Computed values

With r2SCAN shifted to the HSE06 gap, we obtain for K$_{3}$TcO$_{2}$(CN)$_{4}$ [P$\bar{1}$] a refractive index at 589 nm (at 54° from c) of 1.65, a refractive index at 589 nm (at 29° from b) of 1.70 and a refractive index at 589 nm (at 26° from a) of 1.89.

Calculations on Ag$_{4}$ClF$_{3}$ [Pmmn] with r2SCAN shifted to the HSE06 gap yield a refractive index at 589 nm (along a) of 2.04, a refractive index at 589 nm (along b) of 2.03 and a refractive index at 589 nm (along c) of 2.04.

With r2SCAN shifted to the HSE06 gap, we obtain for Al$_{2}$(B$_{3}$O$_{7}$)(OH) [Pnma] a refractive index at 589 nm (along a) of 1.45, a refractive index at 589 nm (along b) of 1.52 and a refractive index at 589 nm (along c) of 1.47.

Calculations on BiSbTe$_{3}$ [P2$_{1}$/m] with r2SCAN shifted to the HSE06 gap+SOC yield a refractive index at 589 nm (along b) of 4.84, a refractive index at 589 nm (at 36° from c) of 4.98 and a refractive index at 589 nm (at 25° from a) of 5.33.